DFT results

Task: estimate the HSE06 hybrid DFT result for substitutional mercury in diamond-cubic Ge [Fd-3m] (at the measured lattice, charge -1, spin 1/2, about Cs symmetry, nucleus: Ge with 4 Ge at 2.44 to 2.46 Å, 6.23 Å from the atom with the most spin, mean of 2 alike) (remark: probably depends on the cell's size; sensitive to the k-mesh; the isotropic part lacks core polarization).
Answer: a_iso(⁷³Ge) -4.93 MHz and ⁷³Ge anisotropic hf coupling A_aniso (A∥ = A_iso + 2A_aniso) -1.96 MHz